Calculated properties

Q: What does r²SCAN+rVV10 give for an unsupported 6-cation-layer HfO2 (001) slab cleaved from the tetragonal P42/nmc phase (clean slab, indexed to a 3.6 × 3.6 × 5.2 Å bulk cell) (remark: not checked against measurements)?
A: The surface stress along the cell's 5.04 Å edge (positive if tensile) is 1.98 N/m, the surface stress perpendicular to the cell's 5.04 Å edge (positive if tensile) is 1.98 N/m and the magnitude of the shear surface stress along the cell's 5.04 Å edge is 6.07 N/m.